Simulation summary

AlGaP2 [P3m1], -2% biaxial strain in the (0001) plane
functional: PBE+D4
harmonic mean of the directional hole effective masses: 0.322 m₀

h-BN [No. 194], +1.6% strain along the [11̄00] axis, no transverse cell relaxation
functional: r²SCAN
remark: doubtful
harmonic mean of the directional hole effective masses: 1.022 m₀

Al₃InN₆Sc₂ [No. 38]
functional: LDA
harmonic mean of the directional hole effective masses: 0.587 m₀

Sn2Si3Ge5 [I-4m2]
functional: rSCAN
harmonic mean of the directional hole effective masses: 0.088 m₀

O₅TaV [No. 11], uniaxial strain ε = -1% along [100]
functional: GGA-PBEsol
harmonic mean of the directional hole effective masses: 2.365 m₀
E(ε) − E(0): 1.243 meV per atom
longitudinal stress in uniaxial tension (+) or compression (−): -3.348 GPa

MnAl2Te4 [Fmm2]
functional: GGA-PBEsol
remark: doubtful
harmonic mean of the directional hole effective masses: 0.340 m₀

O₄SiSn [No. 109], under biaxial strain of -2.4% in the (001) plane
functional: r²SCAN
harmonic mean of the directional hole effective masses: 1.319 m₀
E(ε) − E(0): 15.16 meV per atom
half-trace of the in-plane stress tensor (compression negative): -10.15 GPa

GaLaO₄Sr [No. 107], uniaxial strain ε = -1% along [110]
functional: WC
harmonic mean of the directional hole effective masses: 2.232 m₀
E(ε) − E(0): 0.805 meV per atom
longitudinal stress in uniaxial tension (+) or compression (−): -1.978 GPa

O₃Sc₂ [No. 60], lattice parameters set to Y₂O₃ values
functional: GGA-PBEsol
harmonic mean of the directional hole effective masses: 1.323 m₀

cubic perovskite NaO₃Ta, under biaxial strain of +3% in the (001) plane
functional: LDA
remark: doubtful
harmonic mean of the directional hole effective masses: 1.665 m₀

HfSi2O6 [C222]
functional: GGA-PBE
remark: doubtful
harmonic mean of the directional hole effective masses: 2.269 m₀

AlO₄Ta [No. 65]
functional: GGA-PBE
harmonic mean of the directional hole effective masses: 1.711 m₀

rock-salt RbBr [Fm-3m]
functional: GGA-PBEsol
harmonic mean of the directional hole effective masses: 1.290 m₀

SSeSn [No. 164]
functional: LDA
harmonic mean of the directional hole effective masses: 0.714 m₀

SnGeTe2, sheet, +2% biaxial strain in its plane
functional: LDA
harmonic mean of the directional hole effective masses: 0.149 m₀
E(ε) − E(0): 7.319 meV per atom
mean normal membrane stress (tension positive): 1.192 N/m

AlN₄Sc₃ [No. 215], +1.5% strain along the [110] axis, no transverse cell relaxation
functional: GLLB-SC
harmonic mean of the directional hole effective masses: 2.721 m₀

GeO₆Si₂ [No. 5], under biaxial strain of +2.4% in the (001) plane
functional: GGA-PBE
remark: doubtful
harmonic mean of the directional hole effective masses: 3.266 m₀

CaLiP [No. 189], under biaxial strain of +2% in the (0001) plane
functional: GGA-PBEsol
harmonic mean of the directional hole effective masses: 0.315 m₀
E(ε) − E(0): 4.595 meV per atom
half-trace of the in-plane stress tensor (compression negative): 2.030 GPa

GeO₈Si₂Zr [No. 6]
functional: GGA-PBE
harmonic mean of the directional hole effective masses: 1.721 m₀

BInN₂ [No. 160]
functional: r²SCAN
harmonic mean of the directional hole effective masses: 0.382 m₀

NaLaTi2O6 [P4/mmm]
functional: GGA-PBEsol
remark: doubtful
harmonic mean of the directional hole effective masses: 1.395 m₀

PbSe, isolated sheet
functional: PW91
harmonic mean of the directional hole effective masses: 0.132 m₀

K₆Te₄Zn [No. 186]
functional: GGA-PBE
harmonic mean of the directional hole effective masses: 0.779 m₀

GaN₃ScY [No. 156]
functional: GLLB-SC
harmonic mean of the directional hole effective masses: 0.710 m₀